[r2SCAN+rVV10] freestanding (111)-oriented Hf0.5Zr0.5O2 thin film 5 cation layers thick, cut from the ferroelectric orthorhombic Pca2_1 phase, polar axis c, Hf and Zr in alternate planes, with 6 H2O taken up on each face per 45 Å² cell (remark: not checked against measurements): mean Bader charge of H2O bound to 1 cation (at the polarization's positive face) = -0.02 e
[r2SCAN+rVV10] substrate-free film of 5 cation planes cleaved parallel to (111) from a rhombohedral HfO2 crystal (R3), indexed on a 5.1 × 5.1 × 5.1 Å cell, with 4 H2O taken up on each face per 44 Å² cell, faces named by its polarization as cut (remark: not checked against measurements; the film left that phase as it relaxed, and what it became depends on the search): mean Bader charge of H2O bound to 1 cation (at the polarization's negative face) = 0.01 e
[r2SCAN+rVV10] a free-standing (101) film of 4 cation layers cut from anatase (I41/amd) TiO2, 2×1 cell, with 4 H2O taken up on each face per 39 Å² cell (remark: not checked against measurements): mean Bader charge of H2O bound to 1 cation (at the surface) = 0.02 e